{"formula": "Mg2Al2S5", "sg": "P-3m1", "xc": "optB86b-vdW", "volume [Å³ per atom]": 20.0}
{"formula": "monoclinic Zn₂Sn₂AsP₃", "sg": "C2", "xc": "r2SCAN+rVV10", "magnetization M [Bohr magnetons per atom]": 0.00}